## methylated a-SiO2 (SiOCH model) with 2.8 Si-CH3 and 1.4 OH per nm², reaction PhCOOH → C7H5O2* + H* (by O-H scission, opening one of the surface's Si-O bonds; PhCOOH = benzoic acid), surface cell area 1.45 nm²
r2SCAN+rVV10 results
remark: one patch of a glass that a learned potential made; the slab may have a lower form
dTS(H–O) of the bond formed in the reaction: 1.01 Å
dTS(O–Si) of the bond formed in the reaction: 1.74 Å
dTS(O–H) of the bond cleaved in the reaction: 1.53 Å
dTS(O–Si) of the bond cleaved in the reaction: 2.27 Å
lower bound on ν_imag of the transition state: 102 1/cm